Calculated properties

4H-carborundum in P63mc, No. 186, Si vacancy adjacent to a C vacancy, 4H polytype, charge 0, spin 1, on the hexagonal site of Si and the quasi-cubic site of C, about Cs symmetry by hybrid DFT (HSE06) (remark: such values missed their lab check; the ground state is unsure; not corrected for spin contamination; values under 150 MHz may be the supercell's) -> ZFS parameter D (spin-spin only) 1896 MHz, magnitude of the zero-field splitting parameter E (spin-spin contribution only) 62 MHz
cubic diamond (carbon), substitutional F impurity, charge 0, spin 3/2, about C3v symmetry by hybrid DFT (HSE06) (remark: such values missed their lab check; a state with opposed spins is lower; not HSE06's ground state; not corrected for spin contamination) -> ZFS parameter D (spin-spin only) 2303 MHz, magnitude of the zero-field splitting parameter E (spin-spin contribution only) 0.00 MHz
diamond cubic elemental silicon, Li interstitial adjacent to a lattice vacancy, charge +1, spin 1, about Cs symmetry by PBEsol on HSE06 geometries (remark: such values missed their lab check; not corrected for spin contamination; values under 150 MHz may be the supercell's) -> ZFS parameter D (spin-spin only) 603 MHz, magnitude of the zero-field splitting parameter E (spin-spin contribution only) 18 MHz
zinc-blende gallium monophosphide, Ga vacancy, charge -1, spin 1, about C3v symmetry by hybrid DFT (HSE06) (remark: such values missed their lab check; not corrected for spin contamination) -> ZFS parameter D (spin-spin only) 840 MHz, magnitude of the zero-field splitting parameter E (spin-spin contribution only) 0.00 MHz